Computed values

We ran DFT (r2SCAN) on KCa2Ta3O10 [P4/mmm] and found that its calculated smallest same-k valence-to-conduction gap with SOC is 3.02 eV.
When Ti2V4As3N3 [C2/c] is calculated with DFT (r2SCAN), the Ti 3d electron count per atom (filled states) is 2.7, the occupied Ti 3d band center relative to the Fermi level is -3.37 eV, the V 3d electron count per atom (filled states) is 3.8, the occupied V 3d band center relative to the Fermi level is -2.68 eV, the As 4s electron count per atom (filled states) is 1.6 and the occupied As 4s band center relative to the Fermi level is -12.03 eV.